Calculations on the In2VO5(001) surface [Cmcm] (10.3 Å thick film) with PBEsol yield an electronic density of states near the Fermi level (within about 0.2 eV) of 0.115 states/eV per atom, a spin polarization around the Fermi energy of 78.41 % and a maximum local spin moment of 0.701 μ_B.